- bare Rh(111), C atom (bonded to H and C, and to 2 Rh of the surface; one of 2 alike) of intact adsorbed C2H2, coverage 1.01 per nm²: r²SCAN+rVV10 r(C-H) 1.09 Å, internuclear distance of the carbon-carbon bond 1.39 Å, minimum adsorbate–substrate bond length d(C–Rh) 1.99 Å, length of the longest bond from carbon to surface rhodium 2.14 Å, vertical position with respect to the top non-H surface atom prior to adsorption 1.7 Å
- OH-terminated α-cristobalite SiO₂(101) bearing 4.9 single Si–OH groups per square nanometer, C atom (in C4H13N2OZr; bonded to 3 H and N; C-N 1.45 Å) of the adsorbed product of the step O-Zr(NMe2)3* + H2O → O-Zr(NMe2)2(OH)* + HNMe2 (earlier: Zr(NMe2)4 binds at O-H and loses NMe2 as HNMe2), 0.61 nm⁻² coverage: r²SCAN+rVV10 (remark: the product may have lower forms) r(C-H) 1.10 Å, vertical position with respect to the top non-H surface atom prior to adsorption 3.9 Å
- amorphous Al₂O₃ surface at a coverage of 7.2 OH per nm², C atom (in CH3; bonded to 3 H, and to O of the surface) of reacted CH2 (turned into CH3 (with H from the slab, on O)), 0.90 nm⁻² coverage: r²SCAN+rVV10 (remark: one small patch, and a learned potential made the glass; the surface is metastable, as it has a lower form; other products may be lower) r(C-H) 1.09 Å, carbon–oxygen bond distance to the surface 1.43 Å, vertical position with respect to the top non-H surface atom prior to adsorption 0.1 Å
- Ru(0001) with one fcc-bound H atom per top-layer Ru atom, C atom (in C8H25N4Ti, which has no bond to the surface; bonded to 3 H and N; one of 8 alike) of reacted Ti(NMe2)4 (turned into C8H25N4Ti (with H from the slab, with no bond to the surface)), 0.99 nm⁻² coverage: r²SCAN+rVV10 (remark: other products may be lower) r(C-H) 1.09 Å, r(C-N) 1.48 Å, vertical position with respect to the top non-H surface atom prior to adsorption 3.7 Å
- clean Si(100)-p(2×2) surface with asymmetric dimers, C atom (in C2H5; bonded to 3 H and C) of reacted AlEt3 (split into C4H10Al (on Si) and C2H5 (on Si)), 0.85 nm⁻² coverage: r²SCAN+rVV10 (remark: other products may be lower) r(C-H) 1.09 Å, internuclear distance of the carbon-carbon bond 1.53 Å, vertical position with respect to the top non-H surface atom prior to adsorption 1.4 Å
- (110) surface of molybdenum with a 2×1 superstructure of oxygen in threefold hollows at half-monolayer coverage, C atom (in CH3AlCl; bonded to 3 H and Al) of reacted AlMe2Cl (split into CH3AlCl (on Mo and O) and CH3 (on Mo)), 0.89 nm⁻² coverage: r²SCAN+rVV10 (remark: other products may be lower) r(C-H) 1.09 Å, r(C-Al) 1.92 Å, vertical position with respect to the top non-H surface atom prior to adsorption 3.0 Å
- hydroxylated monoclinic HfO2(-111), with 2.3 terminal OH and 2.3 bridging OH per nm², C atom (in C7H9Ru; bonded to 3 H and C) of the adsorbed product of the step O-H* + Ru(EtCp)2 → O-Ru(EtCp)* + EtCpH, coverage 0.76 per nm²: r²SCAN+rVV10 (remark: the product may have lower forms) r(C-H) 1.09 Å, internuclear distance of the carbon-carbon bond 1.52 Å, vertical position with respect to the top non-H surface atom prior to adsorption 2.2 Å